Calculated properties

[HSE06] Mg3(BO3)(OH)3 in P63/m: calculated least direct gap = 5.35 eV
[HSE06] La2Zn2O5 in No. 62: calculated least direct gap = 3.54 eV, calculated band gap with spin-orbit coupling = 3.54 eV, density = 6.46 g/cm³, energy above competing phases = 74 meV/atom
[HSE06] IrN2 in P21/c: calculated least direct gap = 1.75 eV
[HSE06] ZnGa2S4 in P-42m: calculated least direct gap = 3.17 eV
[HSE06] yttrium molybdate in No. 15: calculated least direct gap = 4.68 eV, calculated band gap with spin-orbit coupling = 4.63 eV [experiment: Y2Mo3O12 (phase not stated): optical gap 4.1 eV (undoped, sol-gel sample, absorbs water, optical absorption)]
[HSE06] ordered inverse spinel magnesium orthostannate in No. 91: calculated least direct gap = 4.86 eV, calculated band gap with spin-orbit coupling = 4.75 eV
[HSE06] SrSn2O3 in Pcca: calculated least direct gap = 2.99 eV
[r²SCAN+rVV10] Ge3Se4 in No. 2: calculated least direct gap = 1.11 eV
[HSE06] pentafluorophenylsilver in No. 63: calculated least direct gap = 4.53 eV, calculated band gap with spin-orbit coupling = 3.99 eV
[HSE06] InGaAsP in No. 160: calculated least direct gap = 0.66 eV, calculated band gap with spin-orbit coupling = 0.54 eV
[HSE06] tin(IV) carbonate in No. 148: calculated least direct gap = 5.96 eV, calculated band gap with spin-orbit coupling = 5.07 eV
[HSE06] KTb2CuS4 in Cmcm (remark: 4f levels left out): calculated least direct gap = 2.05 eV, calculated band gap with spin-orbit coupling = 1.88 eV